First-principles data

Formula & Symmetry & Theory & Remark & ΔE_mix vs. Pm3̄n Ta₃Se and Pm3̄n Ta₃S [meV/atom] \\
\hline
ordered Ta₃Se₀.₅S₀.₅ & Pm3̄, no. 200 & DFT-LDA & doubtful: the cell and its end members may not have kept one structure & 6.740 \\